Computed values

Al2ZnCuLa (Imm2); r2SCAN; electrons per atom (filled shells, Zn 3d): 9.9; band centre from the Fermi level (filled shells, Zn 3d): -7.20 eV; electrons per atom (filled shells, Al 3p): 2.5; band centre from the Fermi level (filled shells, Al 3p): -2.62 eV